DFT results

a shorted capacitor of polar (Pca21) Hf0.5Zr0.5O2 (001) between W(110) electrodes (8 cation planes thick, ordered alloy, bcc W strained to fit the film, abrupt single-domain model, polarization counted from cubic fluorite, with Ta in place of all the outermost cations and 1/2 O added for each outermost cation at its top interface, polarized away from the top interface, at the interface that the polarization points away from) was studied in r²SCAN+rVV10 (remark: not checked against measurements; the film reconstructed here), where its areal density of contacts from the film's O to the electrode's W equals 21.5 per nm², its shortest length of contacts from the film's O to the electrode's W equals 2.00 Å, its mean length of contacts from the film's O to the electrode's W equals 2.17 Å, its areal density of contacts from the film's Ta to the electrode's W equals 25.2 per nm², its shortest length of contacts from the film's Ta to the electrode's W equals 2.65 Å and its mean length of contacts from the film's Ta to the electrode's W equals 3.35 Å.